Calculated properties

Calculations on an interstitial O defect in the near-interface region of an amorphous HfO2/monolayer MoS2 stack (0.1 Å into the monolayer MoS2 from interface 2, bonded to 3 Hf at charge +2, bonded to 3 Hf at charge -2, Fermi level at the VBM of monolayer MoS2, against O2 molecules) with HISS (remark: one site in one model; its depth differs with its charge; not checked against measurements) yield a formation energy (charge -1) of 2.32 eV.

With HISS, we obtain for nitrogen substituting for oxygen near the interface of amorphous Al2O3 on amorphous InGaZnO4 (0.6 Å into the amorphous InGaZnO4 from interface 2, at a site bonded to 1 Al + 1 Ga + 1 In, Fermi level at the VBM of amorphous InGaZnO4, against N2 molecules and O2 molecules) (remark: one site in one model; not checked against measurements) a formation energy (charge 0) of 4.94 eV and a formation energy (charge -1) of 7.85 eV.